compound; symmetry; system; functional; remark; substitution energy E_sub [eV]
Ca₂Ni₄AlSi₃; C222; Ge incorporated on the Si sublattice (GeSi) (4-fold site), 1 out of 9; DFT (LDA); doubtful: it includes the strain energy of another functional's geometry; 0.3